Computed values

When Fe2RuAl3 in P4/mmm is calculated with GGA-PBEsol (remark: doubtful: it relaxed to a cell whose proportions differ from the given one's by over 8%), the near-Fermi-level density of states (DOS, window half-width ≈ 0.2 eV) is 0.948 states/eV per atom, the electron spin polarization in an energy window around EF is -50.31 % and the maximum local spin moment is 0.780 μ_B.
We ran LDA on Sn5Ge2C3 in R3m and found that its near-Fermi-level density of states (DOS, window half-width ≈ 0.2 eV) is 0.213 states/eV per atom.